cubic Nb5Mo3 (space group #229), spin-orbit: if heavy; r²SCAN; logarithmic mean energy of the phonons that couple in r2SCAN, with any correction for spin-orbit coupling 18.3 meV; London penetration depth without defects in r2SCAN, with any correction for spin-orbit coupling 29 nm; coherence length without defects in r2SCAN, with any correction for spin-orbit coupling 758 nm; spread of the superconducting gap over the Fermi surface in r2SCAN, with any correction for spin-orbit coupling 35 %; product of λ and the phonons' mean square energy in r2SCAN, with any correction for spin-orbit coupling 206 meV²
eta-Ti4Zn2N; r²SCAN; magnetic moment 0.00 μB per atom
Ca4Pd (space group I4/mmm); r²SCAN; density 2.42 g/cm³; energy above competing phases 32 meV/atom; cohesive energy 2.79 eV/atom; states at Fermi level 0.58 per eV per atom
LiMg2SbP (space group Cm); rev-vdW-DF2; volume 23.0 Å³ per atom
KTP-type potassium germanyl phosphate; r²SCAN; density 3.69 g/cm³; energy above competing phases -24 meV/atom; cohesive energy 5.03 eV/atom
orthorhombic MnTi2O5 (0 1 1) (space group #63); r2SCAN+U; surface energy 0.95 J/m²
(B3P4H16)(BF4) (space group P21/m), (11-1) surface; r2SCAN+rVV10; surface energy 0.16 J/m²
orthorhombic AlGe2As (0 1 0) (space group #31); r²SCAN; ionization energy 4.73 eV
tetragonal Zn2GeSiAs4 (space group #82); HSE; formation energy -0.25 eV per atom
La4Al2O9 (space group P21/c); HSE; calculated band gap 5.75 eV
monoclinic Ni7GeO12 (space group #5); r2SCAN+U; bulk modulus 152 GPa
tetragonal CaY4Ni2Bi (space group #140); r2SCAN, from the Fermi surface; mean plasma frequency 1.92 eV